Q: What does PBEsol give for purple gold (AuAl<sub>2</sub>)?
A: The near-Fermi-level density of states (DOS, window half-width ≈ 0.2 eV) is 0.303 states/eV per atom, the avg. Fermi velocity v<sub>F</sub> is 10.88 10⁵ m/s, the Hill-averaged shear modulus G<sub>H</sub> is 41.49 GPa, the E<sub>VRH</sub> is 111.1 GPa, the stiffness matrix element C11 is 154.0 GPa and the stiffness matrix element C12 is 95.98 GPa.